First-principles data

With SevenNet-0 (machine-learned potential), we obtain for Co11NiZn4C2 (I4mm, #107) a cell volume per atom of 11.0 A^3/atom.
With rVV10, we obtain for V2CAs2 (R-3m, #166) a formation enthalpy of -0.33 eV/atom.
Calculations on a neutral Pt self-interstitial (Pt_i) in ordered BaPt3Sn0.5Ge0.5 (C2/m, #12) (30-atom cell, chemical potentials of the pure elements) with optB88-vdW (remark: doubtful: it includes the strain energy of another functional's geometry) yield a defect formation enthalpy ΔHf of 0.78 eV.
Calculations on the (11-20) facet of alpha-iron(III) oxide (R-3c, #167) (9.4 Å slab) with HSE06 (remark: doubtful: it includes the strain energy of another functional's geometry) yield a surface energy of 2.45 J m⁻². In the lab, Fe2O3 (R-3c) shows a mean surface energy of 1.357 J/m².
With r2SCAN, we obtain for the (110) facet of Mg3Sc4Cu (P4/mmm, #123) (6.9 Å slab) a surface energy of 1.21 J m⁻².
With PBEsol, we obtain for Mn replacing Ti (Mn_Ti) in TiNi2ZnAl4 (C2/m, #12) (site fraction 1/4) a near-Fermi-level density of states (DOS, window half-width ≈ 0.4 eV) of 0.412 states/eV per atom, a spin polarisation near the Fermi level of 6.13 %, a total spin moment ms of the cell of 1.393 μB and a highest spin magnetic moment among all atomic sites of 2.155 μB.
Calculations on Si substituting for Ga in Nb3GaC2 (P63/mmc) (1 in 8) with BEEF-vdW (remark: doubtful: it includes the strain energy of another functional's geometry) yield a substitution energy of 0.19 eV.
With LDA, we obtain for the (001) facet of rock-salt cerium monoxide (12.3 Å slab) a work function Φ of 1.44 eV.